First-principles data

formula  space group  case  functional  remark  result
Al₆Cu₅Rh  Pmmm, no. 47  neutral antisite Rh on the Cu sublattice (Rh(Cu)) (next to 8 Al and 6 Cu), supercell size: 24 atoms, reference: pure elements  r2SCAN  doubtful: it includes the strain energy of another functional's geometry  defect formation energy -2.17 eV
α-Y  -  (10-10)-oriented surface, thickness t = 15.6 Å  r2SCAN  -  density of states within about 0.2 eV of the Fermi level 1.782 states/eV per atom
PdPtGeSi  Pmc2₁, no. 26  neutral antisite Pt on the Pd sublattice (Pt(Pd)), simulation box of 32 atoms  PBE  -  mean outward shift of the defect site's first shell of neighbours 0.004 Å; largest shift of a host atom 0.037 Å
ordered Cd₀.₅Zn₀.₅Te  R3m, no. 160  (11-20)-oriented surface, thickness t = 9.0 Å  HSE06@PBE  -  calculated smallest direct gap 2.195 eV
MoRe₃O₁₂  P4/mmm, no. 123  Cl at the O position (Cl(O)) (site 4 of 4), sublattice concentration 1/24  WC  doubtful: it includes the strain energy of another functional's geometry  substitution energy 2.41 eV
LiInO2  I41/amd  (110) surface, 6.1 Å film  TPSS  -  calculated smallest direct gap 1.841 eV
HgCaP  P-62m, no. 189  -  revPBE+D3(BJ)  doubtful: it includes the strain energy of another functional's geometry  energy of formation -0.61 eV per atom
ordered Hf₀.₅Ti₀.₅GeSi  F222, no. 22  (110)-oriented surface, thickness t = 4.3 Å  PBEsol  -  density of states within about 0.2 eV of the Fermi level 0.641 states/eV per atom